First-principles data

| Compound | Symmetry | Case | Functional | Enthalpy difference with respect to the WC-type structure [meV atom⁻¹] |
|---|---|---|---|---|
| tungsten phosphide (WP) | Fm-3m | under an applied pressure of 2.5 GPa | PET-OMat-S (machine-learned potential) | 779.6 |